crystal & space group & theory & result \\
\hline
Y$_{2}$Sc$_{4}$C$_{3}$S$_{3}$ & C2/c, monoclinic & DFT (r2SCAN) & shortest Sc–C bond length 2.31 Å; shortest Y–C bond length 2.44 Å; shortest Sc–S bond length 2.71 Å \\
C$_{14}$H$_{13}$BrF$_{4}$N$_{2}$O & P$\bar{1}$, triclinic & r2SCAN+rVV10 & density of states effective mass for electrons 5.7 m_e; effective density of states at the conduction band edge at 300 K 3.4e+20 cm⁻³; CB1–CB2 separation 0.00 eV; effective mass (holes) 15 m_e; m*$_{DOS}$,h 9.0 m_e; N$_{V}$ (300 K) 6.8e+20 cm⁻³ \\
MoMn$_{4}$Ga & F$\bar{4}$3m, cubic & DFT (r2SCAN) & magnetization M 0.0 μB per atom \\
La$_{3}$Pt$_{2}$Au$_{4}$ & C2/m, monoclinic & DFT (r2SCAN) & worst-axis resistivity scaling figure of merit ρ$_{0}$ × λ 26.7 ×10⁻¹⁶ Ω m² \\